Simulation summary

| Formula | Symmetry | System | Method | Maximum first-shell Yb–neighbour separation r_max [angstrom] | out-of-plane strain normal to (100) [%] |
|---|---|---|---|---|---|
| YbSi | Cmcm | +3% biaxial strain in the (100) plane | PBE | 3.993 | -1.901 |